| Crystal | System | Functional | Remark | Result |
|---|---|---|---|---|
| non-crystalline In-Zn oxide of metal composition In:Zn = 2:1 | O atom (bonded to 4 In; 2.67 Å from the defect) at an O vacancy holding one H (charge -1; as H on metal; the missing O was bonded to 3 In and 1 Zn; nearest metals In at 1.9 Å, In at 2.1 Å, In at 2.6 Å, Zn at 2.7 Å and In at 2.9 Å) | r²SCAN | such values missed their lab check; a learned potential made the glass; it may ionize in a larger cell; metals trap two of the electrons, and in HSE06 such forms are almost never as stable as charge +1 | ¹⁷O quadrupole coupling constant (C_Q) -1.38 MHz; EFG asymmetry parameter η 0.32 |
| amorphous oxide with a metal composition of In:Ga:Zn = 3:2:1 | O atom (bonded to 2 Ga and 1 Zn; 2.64 Å from the defect) at an O vacancy holding one H (charge -1; as H on metal; the missing O was bonded to 1 In, 1 Ga and 2 Zn; nearest metals Ga at 1.8 Å, Zn at 1.8 Å, In at 2.4 Å, Zn at 2.4 Å and Ga at 2.6 Å) | HSE06 on r2SCAN geometries | such values missed their lab check; a learned potential made the glass; it may ionize in a larger cell; metals trap two of the electrons, and in HSE06 such forms are almost never as stable as charge +1 | ¹⁷O quadrupole coupling constant (C_Q) 5.23 MHz |